According to DFT-PBEsol, monoclinic Ge3 S2 Sn2 Te3 (Cm) ([100] axis strained uniaxially by -0.5%) (remark: without LO-TO splitting) has an ω_max(Γ) of 231 cm-1.

According to TPSS, tetragonal Al4 Sn1 (I4/m) has a density of states N(E) averaged over approximately EF ± 0.2 eV of 0.432 states/eV per atom.

At the r2SCAN+rVV10 level, monoclinic Mo1 S4 Te1 (P2/m) ((100) in-plane biaxial strain of +1%) shows a largest Te–ligand distance in the first coordination shell of 2.628 Å and a relative change in the (100) interplanar spacing of -0.701 %.

At the DFT-PBEsol level, ZnTeO4 (P2/c) (at 4 GPa) (remark: without LO-TO splitting) shows an ω_max(Γ) of 772 cm-1.